HSE predicts that Al-site Li adjacent to Al-site Ga (LiAl–GaAl) in wurtzite aluminum nitride in #186 (charge +1, spin 3/2, about Cs symmetry, nucleus: Al with 4 N at 1.87 to 1.89 Å, 1.89 Å from the atom with the most spin, mean of 2 alike) has a ²⁷Al C_Q of 3.99 MHz, an asymmetry parameter η of 0.46, a spin density integrated over the atom's Voronoi cell of -0.003 electrons, a s contribution to the site's PAW-sphere spin magnetisation of -0.003 electrons, an integrated p spin density inside the atomic PAW sphere of -0.005 electrons and an integrated d spin density inside the atomic PAW sphere of 0.004 electrons.

HSE predicts that Hg on Si's site in 4H-SiC in P63mc (4H polytype, charge 0, spin 1, on the hexagonal site of Si, about Cs symmetry) (remark: such values missed their lab check; not corrected for spin contamination; values under 150 MHz may be the supercell's) has a spin-spin dipolar zero-field splitting parameter D of 1787 MHz and an absolute value of the rhombic ZFS parameter E (spin-spin part) of 1 MHz.